First-principles data

| Compound | Space group | System | Functional | Remark | Result |
|---|---|---|---|---|---|
| BaPbI4 | No. 12 | - | HSE06+D3 | - | total magnetic moment per atom 0.00 μB/atom |
| CePd2In6Sn | No. 139 | - | r2SCAN+rVV10 | the magnetic order is undecided | total magnetic moment per atom 0.00 μB/atom |
| SrMg2Ag4 | I4/mmm | - | r2SCAN+rVV10 | - | volumetric mass density 6.44 g/cm3; energy above the lowest-energy combination of other phases 16 meV per atom; cohesive energy (E_coh) 2.82 eV per atom; DOS at the Fermi level 0.38 per eV per atom |
| Bi2Se2S | No. 62 | Cl_{S} defect | r2SCAN+rVV10, against HSE06's band edges | - | defect donor level below the conduction band edge 0.04 eV; acceptor ionization energy 1.50 eV; distance of the deepest charge transition level from the closer band edge 0.04 eV |
| ZrFe2SiC | Cmcm | (001) surface | DFT-r2SCAN | - | surface energy σ 2.56 J m-2 |
| MgGeTeO6 | P312 | - | r2SCAN+rVV10 | - | K0 144 GPa |
| KSn3Te4 | No. 65 | (221) face | DFT-PBEsol | - | surface energy σ 0.24 J m-2 |
| CuCdVO4 | No. 63 | - | DFT-HSE06 | - | computed minimum direct band gap 2.40 eV; bandgap calculated with spin–orbit coupling (SOC) 2.30 eV |